DFT results

With PBEsol, we obtain for a K atom occupying a Ca lattice site in CaCu<sub>2</sub>O<sub>3</sub> [Pmmn, no. 59] (1 in every 8 substituted) an electronic density of states near the Fermi level (within about 0.4 eV) of 0.267 states/eV per atom. Calculations on Cd substituting for Zn (12-fold site) in Mg7YZn5 [C2] (1 in 10) with SOGGA yield an electronic density of states near the Fermi level (within about 0.4 eV) of 0.330 states/eV per atom. Calculations on the (100) surface of HfNbAg [P4/nmm] (8.5 Å film) with HSEsol+SOC (remark: doubtful: it includes the strain energy of another functional's geometry) yield a surface energy σ of 2.14 J/m^2. Calculations on L12 FePd<sub>3</sub> with MEAM (force field) yield a cell volume per atom of 14.2 Å³/atom. With r²SCAN+D3(BJ)-ATM, we obtain for a (110)-oriented rutile VO<sub>2</sub> surface (film 6.4 angstroms in thickness) an electronic density of states near the Fermi level (within about 0.2 eV) of 0.157 states/eV per atom, a spin polarization around the Fermi energy of 100 % and a largest single-site spin moment (m<sub>max</sub>) of 0.903 μB. With LDA, we obtain for HfSn2S3Se3 [R3] a computed band-gap energy of 0.31 eV. Calculations on a neutral Ti-on-Mo antisite (next to 7 Nb and 1 Ti) in TiNb5Mo6 [Immm] (24-atom cell) with OFR2 yield an electronic density of states near the Fermi level (within about 0.4 eV) of 0.953 states/eV per atom. With PET-OMAD-S+D3(BJ) (machine-learned potential), we obtain for a (010)-oriented CdHg<sub>4</sub>SeTe<sub>4</sub> surface [Imm2, no. 44] (film 9.1 angstroms in thickness) a surface energy σ of 0.39 J/m^2. With r2SCAN, we obtain for a (10-10)-oriented Nb<sub>3</sub>W<sub>2</sub>Mo<sub>4</sub> surface [P-3m1, no. 164] (film 11.7 angstroms in thickness) (remark: doubtful) an electronic density of states near the Fermi level (within about 0.2 eV) of 0.684 states/eV per atom. With PBEsol, we obtain for a (10-10)-oriented Zr<sub>2</sub>Pd<sub>4</sub>ZnAl surface [P-3m1, no. 164] (film 3.7 angstroms in thickness) an E<sub>vac</sub> − E<sub>F</sub> of 4.00 eV. With TASK, we obtain for SrPtGa [P-6m2, no. 187] an electronic density of states near the Fermi level (within about 0.4 eV) of 0.574 states/eV per atom. With r2SCAN, we obtain for a (010)-oriented Co<sub>5</sub>CuAl<sub>6</sub> surface [Cmmm, no. 65] (film 12.1 angstroms in thickness) (remark: doubtful: the run may have ended in a false, metastable or unconverged electronic or spin state) a net spin moment of 0.21 μB/atom. Calculations on the (11-20) surface of FeCo2Ni4 [R3m] (4.9 Å film) with PBEsol yield an E<sub>vac</sub> − E<sub>F</sub> of 4.51 eV. With evGW@r²SCAN, we obtain for a neutral Se-on-S antisite defect (site 2 of 2) in Cd<sub>5</sub>S<sub>3</sub>Se<sub>2</sub> [C2, no. 5] (30-atom supercell) a computed maximum bandgap in the neighbourhood of the Fermi energy of 1.655 eV and a computed E<sub>gap</sub> (HOMO-LUMO) of 1.655 eV. With PBEsol, we obtain for a Cu atom occupying a Ni lattice site in ScNi<sub>6</sub>Si<sub>6</sub> [P-31m, no. 162] (1 in every 18 substituted) a ΔE<sub>sub</sub> of 0.94 eV. Calculations on a (110)-oriented Ti<sub>4</sub>FeRh surface [P4/mmm, no. 123] (film 4.2 angstroms in thickness) with HSE06 (remark: doubtful: it includes the strain energy of another functional's geometry) yield a surface energy σ of 2.29 J/m^2. Calculations on a (010)-oriented SrInClBr<sub>2</sub> surface [P2<sub>1</sub>/m, no. 11] (film 11.8 angstroms in thickness) with HSE06 yield a mean nearest-neighbour distance of 2.982 Å, an extent of the slab's atomic coordinates along the surface normal of 10.55 Å and a minimum atomic pair distance r<sub>min</sub> of 2.847 Å. With LDA, we obtain for the (100) surface of SrHfPt [P4/nmm] (11.7 Å film) a computed band-gap energy of 0.00 eV. Calculations on a neutral Bi-on-Ge antisite defect in Y<sub>6</sub>Ge<sub>2</sub>BiTe<sub>3</sub> [C2/m, no. 12] (36-atom supercell) with r2SCAN yield an average displacement of first-nearest-neighbor atoms away from the defect site of 0.169 Å and a largest displacement magnitude among host-lattice atoms of 0.227 Å. Calculations on a (11-20)-oriented Na<sub>2</sub>ZrTeO<sub>6</sub> surface [R-3, no. 148] (film 11.1 angstroms in thickness) with sX-LDA yield an EA of 3.96 eV. Calculations on a Cr atom occupying an Al lattice site in gamma-TiAl (1 in every 16 substituted) with HSE06 yield a ΔE<sub>sub</sub> of 2.27 eV. With rev-vdW-DF2, we obtain for a neutral vacant B site in Ba<sub>2</sub>Ir<sub>2</sub>BGe<sub>2</sub> [C2/m, no. 12] (28-atom supercell) an electronic density of states near the Fermi level (within about 0.4 eV) of 0.372 states/eV per atom. Calculations on In8Al2As8BiSb [Pm] with B1WC (remark: doubtful: it includes the strain energy of another functional's geometry) yield an E<sub>mix</sub> (ref. In<sub>4</sub>AlAs<sub>4</sub>Sb and In<sub>4</sub>AlAs<sub>4</sub>Bi, both R3m) of 4.017 meV atom⁻¹. Calculations on a (010)-oriented MgTiAu<sub>4</sub> surface [Cmmm, no. 65] (film 4.3 angstroms in thickness) with MS-PBEl yield an E<sub>vac</sub> − E<sub>F</sub> of 4.64 eV.